Within HSE06 on r2SCAN geometries, an O atom (bonded to 2 In and 1 Ga; 3.28 Å from the defect) at an O vacancy holding two H (charge 0; as two H on metals; the missing O was bonded to 2 In, 1 Ga and 1 Zn; nearest metals In at 2.1 Å, Zn at 2.2 Å, Ga at 2.3 Å, In at 2.6 Å and Zn at 3.0 Å) in a-InGaZnO4 (remark: such values missed their lab check; a learned potential made the glass) is found to have an oxygen-17 quadrupolar coupling C_Q of 5.45 MHz.